Compound & Symmetry & Functional & DOS at E$_F$ [per eV per atom] \\
\hline
Mg$_4$In$_3$ & I4/mmm & r2SCAN & 0.36 \\
YFe$_4$Al & F$\bar{4}$3m & r2SCAN & 1.06 \\
Sr$_6$Mn$_2$RuO$_{12}$ & C2/m & r²SCAN+U & 0.040 \\
Sr$_3$Au$_3$Ga$_8$ & C2/m & r2SCAN & 0.31 \\
Sc3CoAl5 & Amm2 & r2SCAN & 0.46 \\
La$_6$Fe$_9$Al$_5$ & I4/mcm & r2SCAN & 0.87 \\
La$_2$PdPt$_3$Sb$_4$ & P$\bar{4}$m2 & r2SCAN & 0.28 \\
MgZr$_2$Al$_2$ & P4/mbm & r2SCAN & 0.26 \\
InSb$_3$ & Cmcm & r²SCAN+rVV10 & 0.39 \\
CuAgAu4 & Cmmm & r2SCAN & 0.28 \\
InMo6Te6 & C2/m & r²SCAN+rVV10 & 0.39 \\
TiNiRhGe & I$\bar{4}$m2 & r2SCAN & 0.15 \\
Sc2SeBr2 & R-3m & r²SCAN+rVV10 & 0.47 \\
RbCe$_2$S$_6$ & Immm & r²SCAN+rVV10 & 0.52 \\
LaY$_4$Bi$_5$ & Immm & r²SCAN+rVV10 & 0.11 \\
Cd2PbAs2 & P-3m1 & r²SCAN+rVV10 & 0.009 \\